[a mean-field microkinetic model on r2SCAN+rVV10//rev-vdW-DF2 (worse than guessing on published processes)] thermal atomic layer deposition of Co on Co(0001) from CoH(PF3)4 and H2O2, with CoH(PF3)4 dosed first, doses: 10 Pa for 2 s then 100 Pa for 10 s, with 5 s purges (remark: this model missed its lab check; no growth of Co, with solid Co3O4 favoured; that may be false, as this functional puts deposition too far uphill): net per-cycle Co growth at 100 °C = 0.00 atoms/nm², net per-cycle Co growth at 200 °C = 0.13 atoms/nm², net per-cycle Co growth at 400 °C = 0.00 atoms/nm²